Calculated properties

## CdZnS2 (R3m, no. 160), (11-20)-oriented surface, 8.0 Å thick
PW91+U results
E_vac − E_CBM: 4.1 eV

## Li3SbTe4 (P-43m, no. 215)
PBE0@PBE results
calculated energy gap between occupied and unoccupied states: 2.263 eV

## FeB-type ZrSi, (010)-oriented surface, 3.8 Å thick
PBEsol results
workfunction: 3.9 eV

## CdZnSSe (P3m1, no. 156), (11-20)-oriented surface, 8.1 Å thick
PBEsol results
mean nearest-neighbour (NN) spacing: 2.363 Å
film thickness t from the outermost nuclear positions: 6.507 Å
shortest nearest-neighbor distance: 2.241 Å

## Sc2OSSe (P63mc)
PBEsol results
unit cell dimension a: 3.545 Å
unit-cell edge length c: 15.95 Å
density ρ: 4.150 g cm⁻³
mean nearest-neighbour (NN) spacing: 2.374 Å
shortest nearest-neighbor distance: 2.066 Å

## NbWMo2S8 (Pmm2, no. 25), neutral Mo monovacancy (site 1 of 2), 24-atom supercell
rev-vdW-DF2 results
remark: doubtful: the cell, or its vacuum, may be too small for this result
average outward movement of the atoms coordinating the defect site: 0.105 Å
largest atomic shift in the host crystal: 0.617 Å

## Hf2Ta3C5 (C2/m, no. 12), neutral Ta monovacancy (site 2 of 2), 30-atom supercell
PBE results
density of states N(E) averaged over approximately E_F ± 0.4 eV: 0.217 states/eV per atom

## MoSe2, V substituting for Mo in a sheet, 25% V
LDA results
remark: doubtful: the moment doesn't fit the electron count, so bands are partly filled on this k-mesh
total spin moment per cell: 0.516 μB
largest atomic spin magnetic moment: 0.311 μB